crystal; space group; theory; result
orthorhombic Pd4BiAs3; Imm2, no. 44; r²SCAN; D(EF) with spin-orbit interaction 0.43 per eV per atom
C17H17BrO4; P-1; r²SCAN+rVV10; m*h,a 7.5 mₑ